Simulation summary

At the HSE03 level, Hf2GaC in R3m shows a theoretical band gap of 0.00 eV. According to r2SCAN, FePtNi10 in C2/m (-2.4% uniaxial strain along [010]) has a net moment of 0.90 μB per atom. At the AM05 level, Pb₅Ge₂S₅Se₂ in R3m, No. 160 shows an energy of formation of -0.41 eV per atom. At the r2SCAN level, PNO in P-4 shows a lattice constant a of 4.626 Å, a lattice constant c of 6.982 Å, a density of 2.711 g/cm³ and a mean distance to the nearest neighbour of 1.540 Å. According to HISS+SOC, NiCuTe in F4̄3m, No. 216 (ε_biax = -3% in the (001) plane, all other strains zero) has a lowest optical phonon at the zone centre (negative if imaginary) of 137.1 cm⁻¹. At the PBEsol level, CaCu₂In in P4/mmm, No. 123 shows an elastic constant C13 of 50.58 GPa, an elastic constant C33 of 84.00 GPa, an elastic constant C44 of 27.43 GPa, a Drude plasma energy (mean over directions) of 7.162 eV, a Drude plasma energy (in the basal plane) of 6.099 eV and a Drude plasma energy (along c) of 8.917 eV. According to PBEsol, Sr2Nb2O7 in C2/m has an elastic Debye temperature of 310.1 K. According to LDA, ordered BaHf₀.₅Ti₀.₅RhAs₂ in C222, No. 21 has a volume of 21.6 Å³ per atom. At the PET-OMat-S (machine-learned potential) level, In₅AlN₆ in P4̄m2, No. 115 shows an energy of formation of -0.17 eV per atom. According to TM, HfSnO₄ in Cmmm, No. 65 has a theoretical band gap of 2.49 eV. At the PBEsol level, SrAgSeCl in P4/nmm, No. 129 (same cell size and shape as SrAgTeCl) (remark: without LO-TO splitting) shows a top optical phonon of 225 cm⁻¹. At the DD-RSH-CAM level, Hf₂ZrS₂Se₄ in C2/m, No. 12 (ε_biax = -3% in the (001) plane) shows a theoretical smallest direct gap of 1.212 eV. According to LDA, Cr₄Ni in Fmmm, No. 69 has a theoretical band gap of 0.00 eV. At the r2SCAN level, ordered W₀.₅Mo₀.₅ in Cmmm, No. 65 shows a lattice constant a of 3.161 Å, a lattice constant b of 4.482 Å, a lattice constant c of 4.455 Å, a density of 14.72 g/cm³, a mean distance to the nearest neighbour of 2.731 Å and a shortest distance from W to another atom of 2.731 Å. According to HSE06, ordered Cs₁.₅K₀.₅LiP in Pm, No. 6 has a theoretical band gap of 1.62 eV. At the r2SCAN level, AuInS2 in P-4m2 shows a volume of 24.2 Å³ per atom.